Computed values

Al2O3 (P6_3/mmc) by HSE06+BSE → refractive index at 589 nm including excitonic effects 1.784; vs experiment: Al2O3 (phase not stated): refractive index 1.76 (mean index)